crystal & space group & case & theory & remark & result \\
\hline
clean (001) surface of silicon with 2×1 periodicity & - & reaction Ge2H6(g) → Ge2H5* + H* (dissociative adsorption; Ge2H5 goes to the Ge atom and H to the Si atom) at the two atoms of one dimer (bare Si and bare Ge), 2.36 nm² cell & r2SCAN+rVV10 & - & interatomic distance of the newly created Ge-Ge bond in the reaction product 2.42 Å; H-Si bond length of the newly formed bond in the product 1.49 Å \\
PtAl2 & Fm-3m & Al vacancy & RPBE & the same calculation in r2SCAN missed its lab check on diffusion in compounds & effective defect formation energy in the stoichiometric compound at 300 °C 1.79 eV \\
3C-SiC (F-43m) with Te on 3.12% of the Si sites (1.5×10²¹ cm⁻³) & - & periodic array of neutral dopants, at the undoped r2SCAN lattice, a competing form, site symmetry 3m & r²SCAN & not checked against measurements & energy referenced to the most stable defect geometry with local symmetry -43m -0.010 eV; average Te nearest-neighbor distance 2.083 Å; shortest Te nearest-neighbor distance 2.066 Å; largest distance from Te to a nearest neighbor 2.136 Å; Te off-center displacement 0.19 Å; net magnetisation per impurity atom 0.67 μB \\
ionizing collision of an electron with a free MoF$_{2}$Cl$_{4}$ molecule producing MoFCl$_{4}$ + F⁺ + 2e & - & - & ωB97M-V//ωB97X-D3(BJ) & not checked against measurements & thermochemical threshold E$_{th}$(0 K) 20.07 eV \\